* trigonal BiCoPtO6 (space group P-31c): r²SCAN+U colour CIELAB (L*) 47, colour CIELAB (a*) 0.00, colour CIELAB (b*) -10, colour CIELAB (C*) 10
* orthorhombic Co5Rh (space group Cmmm): r²SCAN permittivity at 633 nm (ε1) -7.8, permittivity at 633 nm (ε2) 26